Calculations on the reaction AsH2C(CH3)3(g) → AsHC(CH3)3* + H* (dissociative adsorption) at neighbouring atoms of two dimers in one row (bare Si and bare Si) on clean Si(001)-2×1 (2.36 nm² cell) with transition-state theory on rev-vdW-DF2//r2SCAN+rVV10 (remark: r2SCAN+rVV10 missed its lab check on barriers; the path was followed in a higher electronic state) yield a log₁₀ of the first-order rate constant for reaction from the adsorbed state, in s⁻¹, at 400 °C of 10.6 and a log₁₀ of the first-order rate constant for reaction from the adsorbed state, in s⁻¹, at 600 °C of 11.2.
Calculations on O-vacancy defect in an a-In-Si-O film composition of In:Si = 14:1 (atomic) (avg. of 4 O sites, NN = 3 In) with HSE06 hybrid DFT (remark: a learned potential made the glass; not checked against measurements; the RPA puts such levels lower in energy; leaves out sites that trap nothing; some of its traps are shallow in r2SCAN, and may ionise in a larger cell) yield an E_CBM − ε(+2/0), with any energy-lowering hop made in each charge state of -0.77 eV and an ε(+2/0) below the CBM, with both charge states at the same site of -0.21 eV.
With ωB97M-V//r2SCAN+rVV10, we obtain for the ligand transfer F* + CH3COOH → CH3COO* + HF, which hands CH3COO to a top Hf atom (originally bonded to 6 F) on HfF4(100) (1.52 nm² cell) (remark: not checked against measurements) an energy of adsorption before the reaction step (negative if bound) of -1.91 eV, a final-state energy before desorption, relative to the separated reactants of -1.08 eV and a reaction energy ΔE = E(separated products) − E(separated reactants), lowest-energy surface structure found of -0.86 eV.
Calculations on randomly placed Ar atoms on Al sites in CuAl2 (I4/mcm) (2.9 per 100 lattice sites, or 4% of the Al sites) with r2SCAN on PBEsol geometries (remark: many defects may have changed form on relaxing) yield an approximate percentage of the projected density of states at EF on Cu atoms of 54 %, an approximate percentage of the projected density of states at EF on Al atoms of 44 % and an approximate percentage of the projected density of states at EF on Ar atoms of 2 %.
Calculations on the band of the bend of OH bonded to two Hf (the 2nd highest in wavenumber of 5 such; one mode per cell) at the reacting site after the step O-H* + (O)2HfCl2* → (O)3HfCl* + HCl (earlier: HfCl4 binds at O-H and loses Cl as HCl, then the grafted group loses Cl as HCl to another O-H; one surface proton had also moved) on hydroxylated monoclinic HfO2(001), with 7.6 bridging OH per nm² (1.1 nm² cell) with r2SCAN+rVV10 (remark: not checked against measurements; the product may have lower forms) yield a per-cell infrared absorption intensity for light polarized normal to the surface of 0.4 km/mol.
With B2GP-PLYP-D3(BJ)//ωB97X-D3(BJ), we obtain for the gas-phase dissociative ionization e⁻ + CoCp(CO)(NMe3) → CoCp(NMe3) + CO⁺ + 2 e⁻ (remark: not checked against measurements; the double hybrid and the other functionals disagree; a ground state's spin is unsure; spin-contaminated) a 0 K thermochemical threshold energy of 14.58 eV.
With PBEsol on HSE06 geometries, we obtain for Zn on C's site in C (Fd-3m) (charge +1, spin 3/2, about Td symmetry) a net spin magnetization summed over all C sites of 2.67 electrons and a net spin magnetization summed over all Zn sites of 0.33 electrons.
Calculations on Zn incorporated on the Y sublattice (Zn_Y) in bixbyite Y₂O₃ (Y site type: 6 × O at mean 2.28 Å, spin polarization 3 μB at q = +2 and 2 μB at q = +1, metastable minimum used for q = +2) with HISS (remark: the same atoms are lower as another defect; such values missed their lab check) yield a classical (Franck-Condon) emission energy for radiative electron capture at charge +2 of 4.46 eV.
With r2SCAN with HSE06 band edges, we obtain for interstitial Mn in Aurivillius-phase SrBi2Ta2O9 (Cmc21) (remark: a lower state may be missing; such peaks were too low in GaN) a luminescence band maximum for radiative capture of an electron by the defect with charge +4 of 1.11 eV.
Calculations on Os migration by the vacancy mechanism in ZrN (Fm-3m) (on Zr's site, paired with a vacancy of Zr) with r2SCAN meta-GGA (remark: not checked against measurements; a structure wasn't relaxed in its final electronic state; activation energies built on it missed their lab check) yield a barrier to long-range 3D migration of 2.81 eV and a peak energy of the highest impurity–vacancy exchange step, measured from the most strongly bound impurity–vacancy pair of 2.81 eV.
Calculations on a suspended (110)-oriented film, 0.21 nm in thickness, of cubic OsAl (Pm3̄m) (1-atomic-layer slab, [001] transport direction, 300 K) with RPBE on rescaled r2SCAN geometries (remark: not checked against measurements; the relaxation wasn't fully converged) yield a width-normalized ballistic conductance of 4.08 G₀/nm, a specific ballistic conductance Gb/A of 1.47 ×10¹⁵ S/m², a specific ballistic conductance (G/A) divided by its bulk value of 1.20, a conductivity normalised by its bulk value at the same constant τ of 0.795 and a G↑/(G↑ + G↓) in the ballistic limit (↑ = majority spin) of 43 %.
With RPBE//rev-vdW-DF2, we obtain for adsorbed HCOO on the (100) surface of iridium (surface cell area 1.19 nm²) (remark: a forced packing, past saturation) a ΔEf per adsorbate at θ = 10.9 nm⁻² (ref. H₂O(g), CH₄(g), H₂(g)) of 3.28 eV.
With optB86b-vdW on r2SCAN geometries, we obtain for Li migration by the vacancy mechanism in Ta2C (P-3m1) (on Ta's site, paired with a vacancy of Ta, rich limits set by the pure elements or spontaneous vacancies, ignoring other compounds) (remark: the same calculation in r2SCAN missed its lab check; diffusion in real samples may be far faster) an activation energy for diffusion including vacancy formation in the tantalum-rich limit of 7.95 eV and an activation energy for diffusion including vacancy formation in the carbon-rich limit of 6.96 eV.
With r2SCAN+rVV10, we obtain for the band of the symmetric Si-Cl stretch of Cl bonded to Si (mixed with the torsion of OH bonded to Si; skeletal bend at Si bonded to two Cl and two O; one mode per cell) at the reacting site after the step O-H* + O-SiCl3* → (O)2SiCl2* + HCl (earlier: SiCl4 binds at O-H and loses Cl as HCl) on a-SiO₂ terminated by OH at an areal density of 4.1 nm⁻² (cell area 1.5 nm²) (remark: one small patch, and a learned potential made the glass; the product may have lower forms; less sure, as it couples to atoms that were held) a portion of the band attributable to the stated motion of 37 %.
With DFT-LDA, we obtain for polar orthorhombic (Pca21) ZrO2 with Mg on 3.12% of the cation sites, compensating vacancies on 1.56% of the O sites and uncompensated vacancies on 3.12% of the O sites (stress-free, one quasi-random Zr31MgO61 cell, uniform polarization reversal with the polar and spacer layers swapping roles) (remark: the same calculation in r2SCAN+rVV10 missed its lab check; real films switch at far lower fields) an intrinsic Ec from the steepest slope of the path (forward) of 8.0 MV/cm and an Ec,int from the path's maximum slope, backward direction of 5.8 MV/cm.
Calculations on the reaction CH3C(O)CHC(CH2)O* → CH3CCHC(CH2)O* + O* on Al/Cu-terminated η2-CuAl(001) (axes b < c < a) with rev-vdW-DF2 (remark: not checked against measurements) yield a ΔE_rxn (species adsorbed separately) of -0.13 eV.
With DD-PBE0 on HSE06 geometries, we obtain for Sc incorporated on the Si sublattice next to Be incorporated on the Si sublattice (Sc_Si–Be_Si) in 4H-SiC (4H polytype, charge 0, spin 1/2, on the quasi-cubic site of Si and the quasi-cubic site of Si, about C1 symmetry, nucleus: Sc with 5 C at 2.12 to 2.91 Å, part of the defect, 3.79 Å from the atom with the most spin) (remark: transition-metal guests' couplings missed their lab check) an isotropic ⁴⁵Sc hyperfine coupling constant A_iso of 15.6 MHz and an anisotropic hyperfine constant b of ⁴⁵Sc (A∥ = a + 2b) of 10.9 MHz.
Calculations on Ru interface diffusion at the Cu(111) ∥ β-Si₃N₄(0001) CSL interface (9:1 heterointerface supercell, azimuthal angle 0°, misfit strain of -0.3% and -0.3% accommodated in Si₃N₄) with DFT (PBEsol) (remark: the same calculation in r2SCAN missed its lab check; an idealized interface; may depend on the cell's width) yield a minimum activation energy over directions, referenced to bulk diffusion of 0.09 eV and a ΔQ + E_seg for the direction of lowest activation energy, with ΔQ = Qgb − Q_bulk of -0.33 eV.
With transition-state theory with Eckart tunneling on PW6B95-D3(BJ)//ωB97X-D3(BJ), we obtain for the gas-phase reaction Hf(MeCp)2(CH3)2 + Si(NH2)4 → Hf(MeCp)(CH3)2(NH2) + Si(NH2)3(cyclo[C(CH3)CHCHCHCH]) (second reactant: a molecular model of an amino group; surface modeled: silicon nitride) (remark: not checked against measurements; another of the model's groups binds in the highest saddle, which may lie too low) a log10(k∞/cm³ molecule⁻¹ s⁻¹) at 100 °C of -40.0, a log10(k∞/cm³ molecule⁻¹ s⁻¹) at 200 °C of -35.1, a log10(k∞/cm³ molecule⁻¹ s⁻¹) at 300 °C of -31.8 and a log10(k∞/cm³ molecule⁻¹ s⁻¹) at 400 °C of -29.5.
Calculations on the reaction SiH3* + H* → SiH4(g) (recombinative desorption) at an adatom and the nearest rest atom (N-SiH3 and In-H) on otherwise H-covered InN(0001)-2×2 with N adatoms (1.30 nm² cell) with transition-state theory on rev-vdW-DF2//r2SCAN+rVV10 (remark: r2SCAN+rVV10 missed its lab check on barriers; the products lie above the transition state; the reference surface relaxed to a lower form) yield a log10[k(400 °C)/s⁻¹] of -6.1, a log10[k(550 °C)/s⁻¹] of -2.6 and a log10[k(700 °C)/s⁻¹] of -0.2.
Calculations on the aqueous conversion of [Sc(C6H4O2)2(H2O)2]⁻ (distorted octahedral, singlet, ligand bound by 4 phenolic O) to [Sc(C6H4O2)2(H2O)3]⁻ (octahedral, singlet, ligand bound by 3 phenolic O) (balanced by liquid water; ligand, in any protonation state: catecholate) with LC-ωPBE-D3(BJ)/SMD//B3LYP-D4 with no outer waters (remark: not checked against measurements) yield a ΔG°(25 °C) of 34.6 kJ mol⁻¹.
Calculations on an N dangling bond (backed by three Ga) with added OH near the interface of Si3N4 on the polar faces of GaN (distance from interface 2 1.0 Å, within GaN, (0001̄) N-face in contact with Si₃N₄) with HSE06 hybrid DFT (remark: one site in one model; the glass itself may hold the carrier; a lower structure may be missing; a nearby site is lower; a lower state of another sort isn't counted; its depth differs with its charge; this method missed its lab check) yield a (+1/0) charge transition level above the VBM of GaN of 0.40 eV.
With r2SCAN+rVV10//rev-vdW-DF2, we obtain for Si2Cl6 adsorbed on Si-terminated TaSi2(10-12) precovered with 2.6 N(CH3)2 per nm² (1.53 nm² cell) (remark: the same calculation in rev-vdW-DF2 missed its lab check on clean surfaces) an Ead (negative = bound) of -0.68 eV and a shift in adsorption energy vs. the clean surface (positive if weaker) of -0.14 eV.
With optB88-vdW//rev-vdW-DF2, we obtain for CH₃CHI on CO-precovered Mo(110) (10.7 CO/nm²) (surface cell area 1.12 nm²) (remark: the same calculation in rev-vdW-DF2 missed its lab check on clean surfaces; the layer rearranges into a higher form than its reference, and a lower one may exist; an adsorbed state may be short-lived) a formation energy referenced to gas-phase CH₄, HI and H₂ of 2.26 eV.